DFT results

crystal	symmetry	functional	remark	mixing enthalpy with respect to Amm2 Ti2TaPd3Ge3 and Amm2 Ti2TaPd3Si3 [meV atom⁻¹]
Ge1 Pd3 Si2 Ta1 Ti2	Pm	GGA-PBE	doubtful: it includes the strain energy of another functional's geometry	-2.245